First-principles data

formula  case  theory  remark  change in the ferromagnetic slab's spin magnetic moment on monolayer formation [μB per molecule]
bare Co(0001)  ordered monolayer of the phosphonic acid C12H27O3P (R-PO(OH)2 → RPO3* + H2, R = dodecyl), 4.76 molecules per nm², 1 per cell  rev-vdW-DF2  not checked against measurements; uncertain by about 0.2 μB  0.7
bare Ni(111)  ordered monolayer of the thiol C2H6S (R-SH → RS* + ½ H2, R = ethyl), 4.81 molecules per nm², 1 per cell  r2SCAN+rVV10 on rev-vdW-DF2 geometries  not checked against measurements; uncertain by about 0.2 μB  -0.6